CuAgB2S4 (I-4) by r²SCAN -> calculated density 4.409 g cm⁻³, average nearest-neighbor distance 2.059 Å, length of lattice vector a 5.225 Å, c-axis lattice parameter 8.864 Å, average nearest-neighbor distance around Cu (CN = 4) 2.343 Å, average nearest-neighbor distance around Ag (CN = 4) 2.458 Å
GaAl4N3As2 (No. 1) by SCAN (remark: doubtful: it includes the strain energy of another functional's geometry) -> energy relative to the composition-weighted average of Ga5N3As2 and Al5N3As2 in their C2 forms 15.58 meV atom⁻¹
Sn2Ca6O (No. 164), Vac_Ca^{0}, 27-atom cell by HISS+SOC (remark: doubtful) -> calculated widest band gap in the vicinity of the Fermi level 0.234 eV
B8 aluminum arsenide, Cl_As, 1 in 18 by r2SCAN+rVV10 -> energy of substitution -1.16 eV
CuBaGe3 (No. 42) by MACE-MPA-0 (machine-learned potential) -> volume per atom 22.0 Å3/atom
AlRhRuSi (No. 216), (110) facet, 6.2 Å film by HSE12s -> density of electronic states g(E) within roughly 0.2 eV on either side of the Fermi level 0.376 states/eV per atom
Sn6Ge7Si3 (No. 6), Ge_Si^{0} (site 2 of 3), 32-atom cell, from the pure elements by r²SCAN -> formation energy E_f -0.13 eV
K3HSe2O8 (C2/m) by AM05 -> average electron effective mass 0.60 m_e
Zn2STe (No. 160) by WC -> ΔHf -0.43 eV per atom
Al3GaAs3Sb (No. 156), (11-20) facet, 4.1 Å film by HSE06 -> calculated smallest direct gap 2.563 eV
Sc2LuLaO6 (No. 44), Hf_Sc, 1 in 6 by r2SCAN+rVV10 -> energy of substitution 2.05 eV
Zr3Y5N8 (No. 166), Vac_Y^{0} (site 1 of 3), 32-atom cell by GGA-PBEsol -> density of electronic states g(E) within roughly 0.4 eV on either side of the Fermi level 0.134 states/eV per atom